Computed values

Mn2FePdNi2 (P4mm) by SevenNet-0 (machine-learned potential) (remark: doubtful: it relaxed to a cell whose proportions differ from the given one's by over 8%) → lowest Γ-point phonon frequency excluding acoustic modes (imaginary reported as negative) 76.87 1/cm
Ta2NbSi2 (P4/mbm, tetragonal) by PET-OMAD-S (machine-learned potential) → lowest Γ-point phonon frequency excluding acoustic modes (imaginary reported as negative) 82.87 1/cm
V2CS (R-3m, rhombohedral) by SevenNet-l3i5 (machine-learned potential) → lowest Γ-point phonon frequency excluding acoustic modes (imaginary reported as negative) 194.8 1/cm
In2BiTe (Cmcm, orthorhombic) by PET-OMat-S (machine-learned potential) → lowest Γ-point phonon frequency excluding acoustic modes (imaginary reported as negative) 18.00 1/cm
CaLa4Au5 (P4/mmm, tetragonal) by PET-OMAD-S (machine-learned potential) → lowest Γ-point phonon frequency excluding acoustic modes (imaginary reported as negative) 21.81 1/cm
Pd2Cu7 (P-31m, trigonal) by MEAM (force field) → lowest Γ-point phonon frequency excluding acoustic modes (imaginary reported as negative) 97.11 1/cm
Mg2InN (R-3m) by PET-OMat-S (machine-learned potential) → lowest Γ-point phonon frequency excluding acoustic modes (imaginary reported as negative) 40.70 1/cm
Sc5Pt4Ga (P4/mmm, tetragonal) by PET-MAD-S 1.6 (machine-learned potential) → lowest Γ-point phonon frequency excluding acoustic modes (imaginary reported as negative) 41.26 1/cm
B4P2AsSb (R3m) by DFT (PBEsol) → lowest Γ-point phonon frequency excluding acoustic modes (imaginary reported as negative) 95.47 1/cm
CrFeCo2 (I-4m2, tetragonal) by MEAM (force field) → lowest Γ-point phonon frequency excluding acoustic modes (imaginary reported as negative) 151.0 1/cm
Au5Cu2 (C2/c) by EAM (force field) → lowest Γ-point phonon frequency excluding acoustic modes (imaginary reported as negative) 42.21 1/cm
NbPdSi (P-62m) by PET-OMat-S (machine-learned potential) → lowest Γ-point phonon frequency excluding acoustic modes (imaginary reported as negative) 90.88 1/cm
TiNi4Cu3 (I4/mmm, tetragonal) by DFT (PBEsol) → lowest Γ-point phonon frequency excluding acoustic modes (imaginary reported as negative) 149.8 1/cm
Fe3Pt2Pd (P2/m, monoclinic) by EAM (force field) → lowest Γ-point phonon frequency excluding acoustic modes (imaginary reported as negative) 60.09 1/cm
Nb4V2Mo3 (P-3m1, trigonal) by PET-OMat-S (machine-learned potential) → lowest Γ-point phonon frequency excluding acoustic modes (imaginary reported as negative) 109.3 1/cm
TaV2W3 (P4/mmm, tetragonal) by DFT (PBEsol) → lowest Γ-point phonon frequency excluding acoustic modes (imaginary reported as negative) 69.74 1/cm
CaCuBi (P-62m) by DFT (PBEsol) → lowest Γ-point phonon frequency excluding acoustic modes (imaginary reported as negative) 43.60 1/cm
RbCo3O6 (C2/m, monoclinic) by DFT (PBEsol) → lowest Γ-point phonon frequency excluding acoustic modes (imaginary reported as negative) 52.33 1/cm
Ta4Pd (Fmmm, orthorhombic) by DFT (PBEsol) → lowest Γ-point phonon frequency excluding acoustic modes (imaginary reported as negative) 42.40 1/cm
NiBiTe (Pmn21, orthorhombic) by MACE-MPA-0 (machine-learned potential) → lowest Γ-point phonon frequency excluding acoustic modes (imaginary reported as negative) 58.56 1/cm
Sc4IrCu2Zn (R-3m) by MACE-MPA-0 (machine-learned potential) → lowest Γ-point phonon frequency excluding acoustic modes (imaginary reported as negative) 72.59 1/cm
Ba6Pt2Au (P-31m) by PET-MAD-S 1.6 (machine-learned potential) → lowest Γ-point phonon frequency excluding acoustic modes (imaginary reported as negative) 29.04 1/cm
AuGaTe3 (P-1, triclinic) by DFT (PBEsol) → lowest Γ-point phonon frequency excluding acoustic modes (imaginary reported as negative) 31.70 1/cm
HgAsP (P3m1, trigonal) by PET-MAD-S 1.6 (machine-learned potential) → lowest Γ-point phonon frequency excluding acoustic modes (imaginary reported as negative) 16.98 1/cm